Calculated properties

| formula | symmetry | functional | remark | mixing enthalpy with respect to R-3m InTe and R-3m InSe [meV atom⁻¹] |
|---|---|---|---|---|
| In2TeSe | No. 10 | PBEsol+D3(BJ) | doubtful: it includes the strain energy of another functional's geometry | 9.363 |